Simulation summary

When LuFeB4 (Pbam) is calculated with r2SCAN + spin-orbit coupling, the orbital magnetic moment of iron with spins along the b axis is 0.026 Bohr magnetons.
We ran r2SCAN + spin-orbit coupling on Hf3MnCo2 (P4/mmm) and found that its Mn orbital magnetic moment (spin quantization axis along a) is 0.001 Bohr magnetons and its Co orbital magnetic moment (spin quantization axis along a) is 0.059 Bohr magnetons.
When Hf2FeGa3 (P63/mmc) is calculated with r2SCAN + spin-orbit coupling, the orbital magnetic moment of hafnium with spins along c is -0.011 Bohr magnetons, the Hf orbital magnetic moment (spin quantization axis along a) is -0.002 Bohr magnetons and the Fe orbital magnetic moment (spin quantization axis along a) is 0.085 Bohr magnetons.
When FeNiPd (C2/m) is calculated with r2SCAN + spin-orbit coupling, the μ_orb of Fe (spins ∥ [1 0 0.43]) is 0.063 Bohr magnetons, the μ_orb of Ni (spins ∥ [1 0 0.43]) is 0.064 Bohr magnetons, the μ_orb of Pd (spins ∥ [1 0 0.43]) is 0.027 Bohr magnetons, the μ_orb of Fe (spins ∥ [0.04 0 1]) is 0.049 Bohr magnetons, the μ_orb of Ni (spins ∥ [0.04 0 1]) is 0.047 Bohr magnetons and the μ_orb of Pd (spins ∥ [0.04 0 1]) is 0.021 Bohr magnetons.
When MgMnIr2 (P4/mmm) is calculated with r2SCAN + spin-orbit coupling, the Ir orbital magnetic moment (spin quantization axis along a) is 0.014 Bohr magnetons.
When FeGeAsO (P4/nmm) is calculated with r2SCAN + spin-orbit coupling, the orbital magnetic moment of iron with spins along c is 0.013 Bohr magnetons.
We ran r2SCAN + spin-orbit coupling on Y2TiGe2 (P4/mbm) and found that its orbital magnetic moment of titanium with spins along c is -0.035 Bohr magnetons and its Ti orbital magnetic moment (spin quantization axis along a) is -0.037 Bohr magnetons.
When MnRuRhSn (F-43m) is calculated with r2SCAN + spin-orbit coupling, the Mn orbital magnetic moment (spin quantization axis along [1 −1 1]) is 0.023 Bohr magnetons, the Rh orbital magnetic moment (spin quantization axis along [1 −1 1]) is 0.002 Bohr magnetons, the Mn orbital magnetic moment (spin quantization axis along [110]) is 0.024 Bohr magnetons and the Rh orbital magnetic moment (spin quantization axis along [110]) is 0.009 Bohr magnetons.
When Ni2RhSn (C2/m) is calculated with r2SCAN + spin-orbit coupling, the μ_orb of Rh (spins ∥ [1 0 0.18]) is 0.020 Bohr magnetons and the orbital magnetic moment of rhodium with spins along the b axis is 0.011 Bohr magnetons.
When CrRuPt2 (P4/mmm) is calculated with r2SCAN + spin-orbit coupling, the orbital magnetic moment of ruthenium with spins along c is 0.102 Bohr magnetons, the orbital magnetic moment of platinum with spins along c is 0.053 Bohr magnetons, the Cr orbital magnetic moment (spin quantization axis along [110]) is 0.059 Bohr magnetons, the Ru orbital magnetic moment (spin quantization axis along [110]) is 0.100 Bohr magnetons and the Pt orbital magnetic moment (spin quantization axis along [110]) is 0.054 Bohr magnetons.
When TlAgTcBr6 (P312) is calculated with r2SCAN + spin-orbit coupling, the μ_orb of Tc (spins ∥ [0 0.11 1]) is 0.033 Bohr magnetons, the μ_orb of Br (spins ∥ [0 0.11 1]) is 0.003 Bohr magnetons, the μ_orb of Tc (spins ∥ [0 1 −0.12]) is 0.034 Bohr magnetons and the μ_orb of Br (spins ∥ [0 1 −0.12]) is 0.003 Bohr magnetons.
When Y2Mn3Al (R-3m) is calculated with r2SCAN + spin-orbit coupling, the μ_orb of Y (spins ∥ [0.16 0.32 1]) is -0.002 Bohr magnetons, the μ_orb of Mn (spins ∥ [0.16 0.32 1]) is 0.004 Bohr magnetons, the μ_orb of Y (spins ∥ [0.50 1 −0.04]) is -0.004 Bohr magnetons and the μ_orb of Mn (spins ∥ [0.50 1 −0.04]) is 0.004 Bohr magnetons.
When Mg6MnPt5 (Immm) is calculated with r2SCAN + spin-orbit coupling, the Mn orbital magnetic moment (spin quantization axis along a) is 0.014 Bohr magnetons and the orbital magnetic moment of manganese with spins along the b axis is 0.025 Bohr magnetons.
When Co2NiPt3 (Cmmm) is calculated with r2SCAN + spin-orbit coupling, the Ni orbital magnetic moment (spin quantization axis along a) is 0.035 Bohr magnetons.
We ran r2SCAN + spin-orbit coupling on NaCrSnSe4 (Pm) and found that its μ_orb of Cr (spins ∥ [1 0 0.04]) is -0.002 Bohr magnetons and its orbital magnetic moment of chromium with spins along the b axis is -0.005 Bohr magnetons.
When Fe2RuSi (P4mm) is calculated with r2SCAN + spin-orbit coupling, the orbital magnetic moment of ruthenium with spins along c is 0.008 Bohr magnetons and the Ru orbital magnetic moment (spin quantization axis along a) is 0.010 Bohr magnetons.